Calculated properties

* Ag2 Au1 Sn1 (Pm): MACE-MPA-0 (machine-learned potential) bulk elastic modulus 72 GPa